Simulation summary

Task: estimate the r2SCAN+D3(BJ) result for V substituting for Nb in 1T-NbS2 (space group P-3m1) (1 in 9).
Answer: a-axis length 3.374 Å, c 5.862 Å, average distance from the impurity site to the 6 nearest atoms 2.437 Å and lattice volume change on a per-atom basis 0.004 %

Q: What does r2SCAN give for a (1 0 0)-oriented surface of PdAuSn$_{6}$Sb$_{2}$ (palladium gold tin antimonide) (space group C2) (film 17.4 angstroms in thickness) (remark: doubtful: the cells may differ in a second way, such as a distortion that only some of them made, so their differences needn't come from the stated change)?
A: The surface energy is 0.33 J/m2.

Q: What does PET-OMat-S (machine-learned potential) give for a neutral Pt-site vacancy (VPt) (next to 3 Sm and 6 Sn) in intermetallic SmPtSn (space group P$\bar{6}$2m) (27-atom cell, chemical potentials of the pure elements)?
A: The defect formation enthalpy ΔH$_{f}$ is 2.37 eV.

Task: estimate the HSE06 result for RaSb2O6 (space group C2/m).
Answer: calculated E$_{g}$ 4.57 eV

Task: estimate the EAM (force field) result for intermetallic Co$_{6}$Ni$_{7}$Cu (space group P3m1).
Answer: compression modulus 167 GPa

Task: estimate the HSE12s result for a (1 0 1)-oriented intermetallic Nb$_{5}$Mo$_{4}$Cu surface (space group P4/mmm) (film 9.4 angstroms in thickness) (remark: doubtful: it includes the strain energy of another functional's geometry).
Answer: surface energy 3.06 J/m2

Q: What does r2SCAN give for a (1 0 0)-oriented surface of NaCoF$_{3}$ (sodium cobalt fluoride) (space group Pnma) (film 5.6 angstroms in thickness) (remark: not the ground state)?
A: The magnetic moment per atom is 0.60 μB/atom.

Task: estimate the HSE06 result for a (0 0 1)-oriented intermetallic MnPd$_{10}$ surface (space group C2/m) (film 11.8 angstroms in thickness).
Answer: work function 4.65 eV

Task: estimate the PBEsol result for Ni$_{5}$Ge (nickel germanide) (space group C2/m).
Answer: minimum optical phonon frequency ω$_{min}$ at the Γ point (imaginary modes negative) 149.8 1/cm

Q: What does MACE-MPA-0 (machine-learned potential) give for InGaP2 (space group Cmmm)?
A: The E$_{f}$ is -0.23 eV/atom.

Task: estimate the optB86b-vdW result for a (1 1 0)-oriented intermetallic Sc$_{2}$RhZn surface (space group Fm$\bar{3}$m) (film 4.6 angstroms in thickness).
Answer: calculated E$_{g}$ 0.00 eV

Q: What does PBEsol give for a neutral F interstitial in MgPbSe2 (space group P-1) (32-atom cell)?
A: The calculated largest gap near E$_{F}$ is 0.809 eV and the calculated energy gap between occupied and unoccupied states is 0.000 eV.

Task: estimate the PBEsol result for ScRhPt₂ (space group C2/m).
Answer: compression modulus 224 GPa

Q: What does PBEsol give for MnFeCoPd8 (space group Cm)?
A: The density ρ is 11.07 g/cc, the mean nearest-neighbour (NN) spacing is 2.621 Å, the a-axis length is 13.80 Å, the lattice constant b is 3.819 Å, the c is 6.005 Å and the angle between the a and c axes of the conventional cell is 104.6 deg.

Q: What does LAK give for HfVMn4 (space group F-43m) (remark: doubtful)?
A: The density of electronic states g(E) within roughly 0.4 eV on either side of the Fermi level is 0.889 states/eV per atom, the spin polarisation in the vicinity of the Fermi level is 2.76 % and the largest local spin magnetic moment μ$_{spin}$ is 2.345 Bohr magnetons.

Task: estimate the optB86b-vdW result for a neutral S-on-Se antisite (SSe) in ZrSnS$_{3}$Se (space group Imm2) (24-atom cell, chemical potentials of the pure elements) (remark: doubtful: it includes the strain energy of another functional's geometry).
Answer: defect formation enthalpy ΔH$_{f}$ -0.45 eV